DFT results

At the DFT-PBEsol level, Lu2MgPd3 (P4/mmm) (wavelength: 633, thickness: 10) shows a spectrally averaged (700–1350 nm) volume-normalised absorption of a small nanosphere in water of 5.1 μm² per μm³ and an imaginary part of the interband dielectric function averaged over 800–2500 nm of 27.5. At the DFT (r2SCAN) level, tetragonal Lu₂Pd₂In (P4/mbm, #127) shows a spectrally averaged (700–1350 nm) volume-normalised absorption of a small nanosphere in water of 5.2 μm² per μm³ and a spectrally averaged (400–700 nm) volume-normalised absorption of a small nanosphere in water of 21.5 μm² per μm³. At the DFT (r2SCAN) level, cubic Li₂NiSn (F4̄3m, #216) shows a spectrally averaged (700–1350 nm) volume-normalised absorption of a small nanosphere in water of 5.9 μm² per μm³ and a spectrally averaged (400–700 nm) volume-normalised absorption of a small nanosphere in water of 34.6 μm² per μm³. At the r2SCAN+rVV10 level, C16 Zr₂Rh shows a spectrally averaged (700–1350 nm) volume-normalised absorption of a small nanosphere in water of 4.4 μm² per μm³ and a spectrally averaged (400–700 nm) volume-normalised absorption of a small nanosphere in water of 13.9 μm² per μm³. At the DFT (r2SCAN) level, orthorhombic HfZrNi (Fmmm, #69) shows a spectrally averaged (700–1350 nm) volume-normalised absorption of a small nanosphere in water of 3.6 μm² per μm³ and a spectrally averaged (400–700 nm) volume-normalised absorption of a small nanosphere in water of 16.1 μm² per μm³. According to DFT (r2SCAN), tetragonal Cs₄PdGa₅ (I4mm, #107) has a spectrally averaged (700–1350 nm) volume-normalised absorption of a small nanosphere in water of 4.4 μm² per μm³ and a spectrally averaged (400–700 nm) volume-normalised absorption of a small nanosphere in water of 20.3 μm² per μm³. According to DFT (r2SCAN), orthorhombic SrMgPt (Pnma, #62) has a spectrally averaged (700–1350 nm) volume-normalised absorption of a small nanosphere in water of 5.6 μm² per μm³ and a spectrally averaged (400–700 nm) volume-normalised absorption of a small nanosphere in water of 25.9 μm² per μm³. At the DFT (r2SCAN) level, CaYNi2As2 (P63/mmc) shows a spectrally averaged (700–1350 nm) volume-normalised absorption of a small nanosphere in water of 9.0 μm² per μm³ and a spectrally averaged (400–700 nm) volume-normalised absorption of a small nanosphere in water of 23.8 μm² per μm³. At the DFT (r2SCAN) level, tetragonal SrRu₂Ge₂ (I4/mmm, #139) shows a spectrally averaged (700–1350 nm) volume-normalised absorption of a small nanosphere in water of 8.0 μm² per μm³ and a spectrally averaged (400–700 nm) volume-normalised absorption of a small nanosphere in water of 15.6 μm² per μm³. According to DFT (r2SCAN), orthorhombic SrNiGe₂ (Cmcm, #63) has a spectrally averaged (700–1350 nm) volume-normalised absorption of a small nanosphere in water of 8.8 μm² per μm³ and a spectrally averaged (400–700 nm) volume-normalised absorption of a small nanosphere in water of 20.4 μm² per μm³. At the DFT-PBEsol level, hexagonal Au₂Al₆Si (P6̄2m, #189) (wavelength: 633, thickness: 10) shows a spectrally averaged (700–1350 nm) volume-normalised absorption of a small nanosphere in water of 1.8 μm² per μm³ and an imaginary part of the interband dielectric function averaged over 800–2500 nm of 71.0. According to DFT (r2SCAN), tetragonal BaSrNb₂O₆ (P4/mmm, #123) has a spectrally averaged (700–1350 nm) volume-normalised absorption of a small nanosphere in water of 52.9 μm² per μm³ and a spectrally averaged (400–700 nm) volume-normalised absorption of a small nanosphere in water of 11.0 μm² per μm³. According to DFT (r2SCAN), orthorhombic CaPdCd₂ (Cmcm, #63) has a spectrally averaged (700–1350 nm) volume-normalised absorption of a small nanosphere in water of 3.6 μm² per μm³ and a spectrally averaged (400–700 nm) volume-normalised absorption of a small nanosphere in water of 28.9 μm² per μm³. At the DFT (r2SCAN) level, orthorhombic CaNiGe (Pnma, #62) shows a spectrally averaged (700–1350 nm) volume-normalised absorption of a small nanosphere in water of 8.6 μm² per μm³ and a spectrally averaged (400–700 nm) volume-normalised absorption of a small nanosphere in water of 21.7 μm² per μm³. At the DFT-PBEsol level, Y6Se5 (C2/m) (wavelength: 633, thickness: 10) shows a spectrally averaged (700–1350 nm) volume-normalised absorption of a small nanosphere in water of 5.8 μm² per μm³ and an imaginary part of the interband dielectric function averaged over 800–2500 nm of 39.7. At the DFT (r2SCAN) level, cubic TiMoTc₂ (Fm3̄m, #225) shows a spectrally averaged (700–1350 nm) volume-normalised absorption of a small nanosphere in water of 2.2 μm² per μm³ and a spectrally averaged (400–700 nm) volume-normalised absorption of a small nanosphere in water of 7.3 μm² per μm³. At the DFT (r2SCAN) level, tetragonal Ir₃Pd₃Pt₄H₂ (P4̄m2, #115) shows a spectrally averaged (700–1350 nm) volume-normalised absorption of a small nanosphere in water of 1.8 μm² per μm³ and a spectrally averaged (400–700 nm) volume-normalised absorption of a small nanosphere in water of 11.1 μm² per μm³. According to DFT (r2SCAN), fluorite-type PtGa2 (Fm-3m) has a spectrally averaged (700–1350 nm) volume-normalised absorption of a small nanosphere in water of 1.6 μm² per μm³ and a spectrally averaged (400–700 nm) volume-normalised absorption of a small nanosphere in water of 31.1 μm² per μm³. At the DFT (r2SCAN) level, ZrRu2Be (Fm-3m) (wavelength: 633, thickness: 10) shows a spectrally averaged (700–1350 nm) volume-normalised absorption of a small nanosphere in water of 3.6 μm² per μm³ and an imaginary part of the interband dielectric function averaged over 800–2500 nm of 62.4. At the DFT (r2SCAN) level, orthorhombic Zr₄PdZn (Cmmm, #65) shows a spectrally averaged (700–1350 nm) volume-normalised absorption of a small nanosphere in water of 4.3 μm² per μm³ and a spectrally averaged (400–700 nm) volume-normalised absorption of a small nanosphere in water of 14.1 μm² per μm³. According to DFT (r2SCAN), YRu2B2 (Fddd) has a spectrally averaged (700–1350 nm) volume-normalised absorption of a small nanosphere in water of 4.6 μm² per μm³ and a spectrally averaged (400–700 nm) volume-normalised absorption of a small nanosphere in water of 13.6 μm² per μm³. At the DFT (r2SCAN) level, cubic LiMg₂Pt (Fm3̄m, #225) shows a spectrally averaged (700–1350 nm) volume-normalised absorption of a small nanosphere in water of 2.6 μm² per μm³ and a spectrally averaged (400–700 nm) volume-normalised absorption of a small nanosphere in water of 34.9 μm² per μm³. At the DFT-PBEsol level, K3BaMgSi (P4/nmm) (wavelength: 633, thickness: 10) shows a spectrally averaged (700–1350 nm) volume-normalised absorption of a small nanosphere in water of 21.8 μm² per μm³ and an imaginary part of the interband dielectric function averaged over 800–2500 nm of 7.4. At the DFT (r2SCAN) level, orthorhombic Ca₃Pt (Cmcm, #63) (wavelength: 633, thickness: 10) shows a spectrally averaged (700–1350 nm) volume-normalised absorption of a small nanosphere in water of 6.7 μm² per μm³ and an imaginary part of the interband dielectric function averaged over 800–2500 nm of 33.6.